Simulation summary

r²SCAN gives Hf₃In₂O₉ [No. 5] a total magnetic moment per atom of 0.00 μB/atom.